{"formula": "Sr₅Pt₂Au intermetallic", "sg": "I4/mcm", "xc": "DFT-r2SCAN", "colour CIELAB (L*)": 78, "colour CIELAB (a*)": -2, "colour CIELAB (b*)": 10, "colour CIELAB (C*)": 10}
{"formula": "AsCsF₃I", "sg": "C2/m", "xc": "DFT-r2SCAN", "distance to the next valence band [eV]": 0.47}
{"formula": "bismuth aluminum sulfide (Bi₃AlS₆)", "sg": "Cmc2₁", "xc": "r²SCAN+rVV10", "volume [Å³ per atom]": 24.3}
{"formula": "cesium rubidium uranium fluoride (CsRb₂UF₈)", "sg": "I4̄m2", "xc": "r²SCAN+U", "magnetisation [T]": 0.048}
{"formula": "ClCuHgS", "sg": "Pbam", "xc": "DFT-HSE06", "calculated least direct gap [eV]": 1.82, "calculated band gap with spin-orbit coupling [eV]": 1.79, "calculated least direct gap with spin-orbit coupling [eV]": 1.83, "lab value": "ClCuHgS (orthorhombic): band gap 1.52 eV (298 K)"}
{"formula": "yttrium rhodium palladium silicide (YRhPdSi₂)", "sg": "I4̄m2", "xc": "DFT-r2SCAN", "field gradient Vzz (Y) [×10²¹ V/m²]": -0.55, "field gradient's asymmetry (Y)": 0.00, "field gradient Vzz (Rh) [×10²¹ V/m²]": -2.18, "field gradient's asymmetry (Rh)": 0.00, "field gradient Vzz (Pd) [×10²¹ V/m²]": 1.59, "field gradient's asymmetry (Pd)": 0.00}
{"formula": "C₈H₆Br₄", "sg": "P2₁/c", "xc": "r²SCAN+rVV10", "electrons per atom (filled shells, C 2p)": 3.1, "electrons per atom (filled shells, H 1s)": 0.7, "band centre from the valence band top (filled shells, H 1s) [eV]": -5.76, "electrons per atom (filled shells, Br 4p)": 5.1, "band centre from the valence band top (filled shells, Br 4p) [eV]": -2.03}
{"formula": "potassium lanthanum vanadium oxide (KLa₅V₂O₁₃)", "sg": "C2/m", "xc": "DFT-r2SCAN", "energy above hull [meV/atom]": 0.0, "cohesive energy [eV/atom]": 6.55, "density [g/cm³]": 5.21}
{"formula": "Y₃Pd₈In intermetallic", "sg": "R3m", "xc": "DFT-r2SCAN", "reflectance (450 nm) [%]": 55, "reflectance (550 nm) [%]": 56, "reflectance (633 nm) [%]": 57, "reflectance (650 nm) [%]": 57}
{"formula": "Tl-2201 (Ba₂CuO₆Tl₂)", "sg": "I4/mmm", "xc": "DFT-r2SCAN", "bulk modulus [GPa]": 83}
{"formula": "Nb₃VIr₄ intermetallic", "sg": "P2/m", "xc": "DFT-r2SCAN", "bulk modulus [GPa]": 271}
{"formula": "yttrium cobalt silicide (YCo₆Si₆)", "sg": "P6/mmm", "xc": "DFT-r2SCAN", "mean Bader basin volume (Y) [Å³]": 12.5, "mean Bader basin volume (Co) [Å³]": 11.4, "mean Bader basin volume (Si) [Å³]": 12.7}
{"formula": "La2TeS2", "sg": "P-3m1", "xc": "r²SCAN+rVV10", "elastic constant (C11) [GPa]": 90.9, "elastic constant (C12) [GPa]": 52.8, "elastic constant (C13) [GPa]": 42.1, "elastic constant (C33) [GPa]": 79.7, "elastic constant (C44) [GPa]": 35.8, "elastic constant (C14) [GPa]": 3.2}
{"formula": "FeIr2Pt", "sg": "I-4m2", "xc": "DFT-r2SCAN", "mean interband ε2 from 800 to 2500 nm": 65}
{"formula": "scandium aluminum antimonide (Sc₅Al₂Sb)", "sg": "I4/mcm", "xc": "DFT-r2SCAN", "plasma frequency [eV]": 1.92, "rms Fermi velocity [×10⁵ m/s]": 2.09, "resistivity times mean free path [×10⁻¹⁶ Ω m²]": 30.3, "lowest plasma frequency [eV]": 1.89, "highest plasma frequency [eV]": 1.94, "resistivity times mean free path along best axis [×10⁻¹⁶ Ω m²]": 29.9}
{"formula": "ω-Fe", "sg": "P6/mmm", "xc": "DFT-r2SCAN", "energy of formation [eV per atom]": 0.14}